Relaxed structures from a DFT study of these cases:
- bulk tetragonal (P4mm) PbZr0.5Ti0.5O3; ordered alloy, stress-free
- bulk fcc Ni; stress-free
- a shorted capacitor of tetragonal (P4mm) PbZr0.5Ti0.5O3 (001) between Ni(001) electrodes; 16 cation planes thick, ending in (Zr,Ti)O2 below and PbO above, ordered alloy, fcc Ni strained to fit the film, single domain

They can include metastable forms, forms that only their symmetry keeps from distorting, and reference structures, such as a clean host or a free molecule. Many lattices were held, and may come from another functional. Learned potentials proposed many of the starting structures, and made any amorphous part.

A periodic stack of film and electrode (30 Ni, 48 O, 16 Pb, 8 Ti and 8 Zr atoms, net moment 21 μB), relaxed in r2SCAN+rVV10 with its third lattice vector free:
110
Lattice="5.6398 0 0 0 5.6398 0 0.564 1.6919 44.8208" pbc="T T T"
Pb 5.64 0.016 0.081
Pb 2.825 2.831 0.082
O 1.354 1.451 1.662
O 4.268 1.473 1.662
O 1.38 4.182 1.66
O 4.284 4.202 1.66
Ti 5.644 2.835 2.032
Zr 2.822 5.653 1.99
O 5.647 2.849 3.792
O 2.827 5.669 3.972
Pb 2.827 2.849 4.345
Pb 5.647 5.669 4.345
O 1.369 1.487 5.912
O 4.286 1.487 5.912
O 1.369 4.211 5.913
O 4.286 4.211 5.913
Zr 2.827 5.669 6.23
Ti 5.647 2.849 6.289
O 5.647 2.849 8.047
O 2.827 5.669 8.221
Pb 2.827 2.849 8.6
Pb 5.647 5.669 8.6
O 1.369 1.487 10.167
O 4.286 1.487 10.166
O 1.369 4.211 10.167
O 4.286 4.211 10.166
Ti 5.647 2.849 10.546
Zr 2.827 5.669 10.481
O 5.647 2.849 12.303
O 2.827 5.669 12.472
Pb 2.827 2.849 12.852
Pb 5.647 5.669 12.852
O 1.369 1.487 14.417
O 4.286 1.487 14.417
O 1.369 4.211 14.417
O 4.286 4.211 14.417
Zr 2.827 5.669 14.731
Ti 5.647 2.849 14.794
O 5.647 2.849 16.551
O 2.827 5.669 16.721
Pb 2.827 2.849 17.1
Pb 5.647 5.669 17.1
O 1.369 1.487 18.666
O 4.286 1.487 18.667
O 1.369 4.211 18.665
O 4.286 4.211 18.666
Ti 5.647 2.849 19.043
Zr 2.827 5.669 18.981
O 5.647 2.849 20.801
O 2.827 5.669 20.97
Pb 2.827 2.849 21.346
Pb 5.647 5.669 21.346
O 1.369 1.487 22.908
O 4.286 1.487 22.894
O 1.369 4.211 22.927
O 4.286 4.211 22.914
Zr 2.827 5.669 23.235
Ti 5.647 2.849 23.282
O 5.63 2.827 25.043
O 2.862 5.732 25.22
Pb 2.841 2.857 25.57
Pb 5.641 5.712 25.569
O 1.39 4.25 27.038
O 1.383 1.509 27.134
O 4.288 4.252 27.108
O 4.283 1.513 27.185
Ti 5.658 2.891 27.447
Zr 2.826 5.688 27.497
O 5.793 3.056 29.198
O 2.719 5.532 29.548
Pb 2.667 2.896 29.737
Pb 5.64 5.562 29.737
Ni 2.781 5.566 31.582
Ni 3.947 3.279 32.036
Ni 5.091 6.698 32.049
Ni 1.664 2.2 32.058
Ni 0.527 4.414 32.053
Ni 3.358 1.572 33.596
Ni 2.265 3.913 33.602
Ni 4.456 5.011 33.597
Ni 1.16 6.105 33.602
Ni 5.624 2.739 33.655
Ni 1.689 2.17 35.294
Ni 3.921 3.31 35.297
Ni 0.554 4.442 35.283
Ni 2.82 5.571 35.321
Ni 5.059 6.695 35.298
Ni 3.377 1.625 37.023
Ni 5.615 2.763 36.962
Ni 2.227 3.868 36.969
Ni 4.514 5.014 36.969
Ni 1.125 6.13 36.968
Ni 1.58 2.238 38.645
Ni 3.979 3.419 38.647
Ni 2.767 5.476 38.644
Ni 5.164 6.665 38.647
Ni 0.549 4.453 38.726
Ni 3.371 1.631 39.908
Ni 5.494 2.729 40.43
Ni 2.278 3.759 40.418
Ni 4.461 5.158 40.428
Ni 1.253 6.186 40.422
O 5.1 2.889 42.278
O 2.153 3.389 42.273
O 4.593 5.583 42.274
O 1.655 6.09 42.273
Zr 3.379 1.675 42.552
Ti 0.559 4.496 42.681
O 0.56 4.503 44.433
O 3.383 1.687 44.508

A periodic stack of film and electrode (30 Ni, 48 O, 16 Pb, 8 Ti and 8 Zr atoms, net moment 20.5 μB), relaxed in r2SCAN+rVV10 with its third lattice vector free:
110
Lattice="5.6398 0 0 0 5.6398 0 0.564 1.6919 44.0874" pbc="T T T"
Pb 0.071 0.023 0.106
Pb 2.821 2.932 0.102
O 1.306 1.475 1.706
O 4.284 1.512 1.669
O 1.34 4.147 1.74
O 4.311 4.174 1.691
Zr 2.833 5.676 1.898
Ti 5.633 2.831 2.178
O 5.611 2.813 3.931
O 2.827 5.644 3.944
Pb 2.824 2.841 4.332
Pb 5.643 5.655 4.332
O 1.358 1.463 5.929
O 4.274 1.463 5.939
O 1.358 4.186 5.925
O 4.274 4.186 5.934
Zr 2.816 5.644 6.184
Ti 5.636 2.825 6.282
O 5.636 2.825 8.056
O 2.816 5.644 8.195
Pb 2.816 2.825 8.537
Pb 5.636 5.644 8.537
O 1.358 1.463 10.14
O 4.274 1.463 10.14
O 1.358 4.186 10.14
O 4.274 4.186 10.14
Zr 2.816 5.644 10.407
Ti 5.636 2.825 10.489
O 5.636 2.825 12.263
O 2.816 5.644 12.417
Pb 2.816 2.825 12.752
Pb 5.636 5.644 12.752
O 1.358 1.463 14.357
O 4.274 1.463 14.357
O 1.358 4.186 14.356
O 4.274 4.186 14.356
Zr 2.816 5.644 14.625
Ti 5.636 2.825 14.707
O 5.636 2.825 16.479
O 2.816 5.644 16.636
Pb 2.816 2.825 16.969
Pb 5.636 5.644 16.969
O 1.358 1.463 18.574
O 4.274 1.463 18.574
O 1.358 4.186 18.574
O 4.274 4.186 18.574
Zr 2.816 5.644 18.843
Ti 5.636 2.825 18.925
O 5.636 2.825 20.698
O 2.816 5.644 20.853
Pb 2.816 2.825 21.186
Pb 5.636 5.644 21.186
O 1.358 1.463 22.79
O 4.274 1.463 22.79
O 1.358 4.186 22.789
O 4.274 4.186 22.789
Ti 5.636 2.825 23.14
Zr 2.816 5.644 23.058
O 5.636 2.825 24.913
O 2.816 5.644 25.068
Pb 2.816 2.825 25.396
Pb 5.636 5.644 25.395
O 1.332 1.443 26.996
O 4.257 1.488 26.995
O 1.377 4.157 26.999
O 4.303 4.203 26.997
Zr 2.818 5.642 27.27
Ti 5.637 2.821 27.352
O 5.638 2.817 29.165
O 2.824 5.646 29.284
Pb 2.818 2.818 29.523
Pb 5.639 5.637 29.522
O 3.971 3.868 31.249
O 1.057 4.486 31.246
O 1.676 1.765 31.253
O 4.593 6.783 31.255
Ti 5.642 2.816 31.417
Zr 2.823 5.635 31.517
Ni 1.697 2.141 33.262
Ni 3.962 3.488 33.265
Ni 0.681 4.506 33.261
Ni 4.978 6.759 33.264
Ni 2.83 5.631 33.845
Ni 5.648 2.809 34.979
Ni 3.426 1.794 35.08
Ni 2.221 3.832 35.078
Ni 4.634 5.026 35.079
Ni 1.027 6.234 35.078
Ni 2.823 5.631 36.688
Ni 1.687 2.24 36.752
Ni 3.974 3.381 36.752
Ni 0.58 4.487 36.772
Ni 5.069 6.767 36.751
Ni 3.379 1.674 38.416
Ni 5.648 2.794 38.434
Ni 2.285 3.946 38.417
Ni 4.508 5.071 38.42
Ni 1.136 6.194 38.42
Ni 0.576 4.494 40.011
Ni 1.723 2.195 40.126
Ni 3.905 3.342 40.128
Ni 2.879 5.648 40.132
Ni 5.054 6.803 40.129
Ni 5.678 2.832 41.732
Ni 2.235 3.962 41.738
Ni 4.558 5.021 41.731
Ni 1.1 6.159 41.726
Ni 3.394 1.676 41.974
O 0.579 4.506 42.77
O 3.288 7.236 43.878
